{"formula": "reaction Ru(dmbd)(CO)3* + O* → Ru(CO)3* + CH3C(CH2)C(CH2)(CH3)O* on Ru(10-11)", "case": "dmbd: 2,3-dimethylbutadiene", "xc": "r2SCAN+rVV10//rev-vdW-DF2", "remark": "the same calculation in rev-vdW-DF2 missed its lab check; a much lower path may exist", "transition-state energy relative to the separately adsorbed reactants [eV]": 2.44}
{"formula": "elementary step MoOCl3* + Zn* → MoOCl2* + ZnCl* on Mo(110)", "xc": "RPBE//rev-vdW-DF2", "remark": "only an estimate, as no saddle converged", "transition-state energy relative to the separately adsorbed reactants [eV]": 0.62}